Computed values

monoclinic SrGeSe3(001) (space group C2/m), 14.1 Å film
functional: DFT-LDA
ionization potential (IP): 4.96 eV

triclinic LaCoN3(100) (space group P-1), 8.1 Å film
functional: GGA-PBEsol
ionization potential (IP): 2.90 eV

hexagonal Al3As2Sb(10-10) (space group P6_3mc), 10.7 Å film
functional: WC
ionization potential (IP): 4.79 eV

BiSeBr (space group P63mc), sheet, 4 layers
functional: PBEsol+D3(BJ)
remark: doubtful
ionization potential (IP): 6.28 eV

tetragonal Ca4BiTe2I(100) (space group I4/mmm), 6.3 Å film
functional: r²SCAN
ionization potential (IP): 4.45 eV

monoclinic Cd6S5Te(100) (space group C2), 6.3 Å film
functional: WC
ionization potential (IP): 5.46 eV

LaHCl2 (space group R3m), sheet, 2 layers
functional: optB88-vdW
ionization potential (IP): 7.80 eV

NbVO5 (space group P21/m), (010) surface, 3.7 Å film
functional: N12
ionization potential (IP): 7.01 eV